Computed values

* Cu2SiS3 (space group Cmc21): DFT-r2SCAN total (electronic + ionic) dielectric constant 9.6
* Hg₂CdBeTe₄ (space group I-4): GAM speed of sound (shear waves, polycrystal) 1.568 km s⁻¹, Debye temperature derived from elastic moduli 159.9 K
* AuGaO2 (space group P63/mmc): DFT-HSE06 cell volume per atom 12.0 A^3/atom
* HfRu2P2 (space group I4/mmm): MACE-MPA-0 (machine-learned potential) (remark: without LO-TO splitting) ω_max(Γ) 468 cm⁻¹
* NiYB₂ (space group Amm2), uniaxial [100] strain of +2.25%, laterally clamped: r²SCAN+rVV10 electronic DOS in a window of about ±0.2 eV centered on the Fermi energy 0.556 states/eV per atom, average band velocity magnitude at EF 2.845 10⁵ m/s, strain energy per atom 4.142 meV per atom, uniaxial tensile stress (negative in compression) 4.210 GPa
* Au₂Mo₃ (space group I4/mmm): DFT-r2SCAN formation enthalpy 0.19 eV/atom
* In2O3 (space group C2/m), +3% uniaxial strain along [100]: DFT-HSE06 theoretical electronic band gap 2.25 eV [expt.: In2O3 (Ia-3): optical gap 3.75 eV (undoped)]
* CsCuCdS2 (space group Cmme): DFT-PBEsol Debye temperature derived from elastic moduli 158.8 K
* Cd₄SSe₃ (space group Pm), under biaxial strain of -0.8% in the (001) plane: Stillinger-Weber (force field) cell volume per atom 26.7 A^3/atom
* D022 NbAl3 (space group I4/mmm): DFT-HSE06 (remark: doubtful: it includes the strain energy of another functional's geometry) formation enthalpy -0.53 eV/atom
* Pb₃Ca₂O₈ (space group C2/m), at 15 GPa: vdW-DF-cx theoretical lowest direct bandgap 1.819 eV
* CaF₂ (space group P4₂/mnm): r²SCAN+D3(BJ) (remark: doubtful: it includes the strain energy of another functional's geometry) formation enthalpy -4.20 eV/atom [expt.: CaF2 (Fm-3m): formation enthalpy -290.3 kcal/mol]
* LiKGeCl₆ (space group F-43m): r²SCAN+rVV10 average electron effective mass 0.44 m₀
* Rh₃BaB₂ (space group P6/mmm), under biaxial strain of -2% in the (0001) plane: DFT-PBEsol (remark: without LO-TO splitting) ω_max(Γ) 558 cm⁻¹
* AuPd₂W₃Hf₆ (space group Cmmm): r²SCAN+D3(BJ) theoretical electronic band gap 0.00 eV
* PdBa₂ (space group I4/mmm): DFT-HSE06 lowest zone-center optical phonon frequency (negative if imaginary) 22.67 cm⁻¹
* SnAg (space group P2₁/m): r²SCAN+rVV10 formation enthalpy 0.09 eV/atom
* Al₂PbO₄ (space group P6₃22): DFT-PBEsol lowest zone-center optical phonon frequency (negative if imaginary) -134.0 cm⁻¹, direction-averaged optical dielectric constant 4.121, isotropically averaged refractive index n(λ → ∞) 2.030, double refraction (ne − no) 0.092 [expt.: Al2PbO4 (phase not stated): refractive index 1.91 (at 589 nm, in the basal plane)]
* FrRbLuInI6 (space group F-43m): HLE16 mh* (harmonic average over directions) 0.591 m₀
* Bi8Pd3Rh (space group C2/m): DFT-r2SCAN cell volume per atom 25.1 A^3/atom
* GeSeH₂ (space group Cm): DD-RSH-CAM theoretical lowest direct bandgap 3.700 eV
* SnSc₂O₂ (space group I4/mmm): optPBE-vdW cell volume per atom 17.4 A^3/atom
* MoTa₂ (space group P-3m1): DFT-HSE06 cell volume per atom 17.0 A^3/atom
* Ca₃N₂ (space group P-3m1), under biaxial strain of +1.2% in the (10-10) plane: r²SCAN+D3(BJ)-ATM strain energy per atom 0.895 meV per atom, mean in-plane stress σ∥ (positive = tensile) 0.714 GPa
* Ta₅C₂Ge₂Sn (space group R3m): DFT-HSE06 formation enthalpy 0.24 eV/atom
* Zn₂PCl₂ (space group C2/m): MS0 (remark: doubtful: the cell isn't fully relaxed) cell volume per atom 21.0 A^3/atom
* NaC₂O₂ (space group C2/m): DFT-PBEsol (remark: doubtful) mh* (harmonic average over directions) 2.755 m₀
* rutile SnO2 (space group P42/mnm): DFT-PBEsol (remark: doubtful) direction-averaged optical dielectric constant 4.698, isotropically averaged refractive index n(λ → ∞) 2.168 [expt.: electronic permittivity 3.92 (rutile, low temperature), refractive index 1.997 (at 589 nm)]
* Li3VS3Se (space group R3m): DFT-r2SCAN formation enthalpy -1.24 eV/atom
* CdMgSi₂P₄ (space group I-4): AM05 theoretical lowest direct bandgap 1.418 eV
* Nb₂ScB₄ (space group Immm): DFT-PBEsol formation enthalpy -0.87 eV/atom
* Cd₂PbTe₃ (space group Cc): DFT-HSE06 theoretical electronic band gap 1.90 eV